oxygen vacancy near the interface between amorphous Al2O3 and ZnO(11-20), depth 5.6 Å in ZnO from interface 2, 4 Zn nearest neighbours; HSE (remark: one site in one model); net spin moment (charge state 0): 0.00 μB; shortest distance across the vacancy, Zn-Zn (charge state 0): 2.86 Å
β-Si3N4(0001) with 6.0 NH2/nm² and 6.0 NH/nm², gain peak (mostly the symmetric N-H stretch of weakly hydrogen-bonded NH2 bonded to Si; the higher in wavenumber of 2 such) in the infrared difference spectrum (after less before, reacting groups only, field normal to the surface, 20 cm-1 line width) of the step N-H* + Mo(NtBu)2(NMe2)2 → N-Mo(NtBu)2(NMe2)* + HNMe2, 1.5 nm² per periodic cell; r2SCAN+rVV10 (remark: not checked against measurements; the product may have lower forms); infrared intensity gained (per cell, as that of one line of the same height): 12 km/mol